DFT results

[HSE06] Gd3Ag3Si2Ge in P-62m (remark: doubtful: it includes the strain energy of another functional's geometry): energy of mixing from GdAgSi and GdAgGe in the P-62m structure = 0.075 meV/atom